crystal & system & functional & remark & phonon frequency (below which 50% of the heat is carried) [THz] & phonon mean free path (below which 50% of the heat is carried) [nm] \\
\hline
4H-SiC & W$_{Si}$ center, 4H phase, silicon k position, q = +2, 1×10²⁶ defects/m³, 300 K, relaxation-time approx., no scattering by free electrons or holes & r2SCAN + T-matrix and Boltzmann transport & this method missed its lab check on dopants that give free carriers; the defect's scattering is probably a little low & 2.6 & 280 \\